Calculated properties

1. orthorhombic ZnGeN2 in Pna21: Boltzmann equation in r2SCAN Wigner coherence term as a fraction of the total lattice thermal conductivity at 300 K (r2SCAN, Boltzmann transport) 0.30 %, max-to-min anisotropy ratio of the phonon thermal conductivity at 300 K from r²SCAN BTE calculations 1.10, lowest directional κL at 300 K (r2SCAN, phonon BTE) 62.34 W m-1 K-1, mean phonon Γ/ω at 300 K (r2SCAN BTE) 0.72 %, mean phonon thermal conductivity at 300 K calculated with the r2SCAN functional 65.0 W m-1 K-1
2. Sm2(CN2)3 in R-3c: hybrid DFT (HSE06) V/N 18 Å³ per atom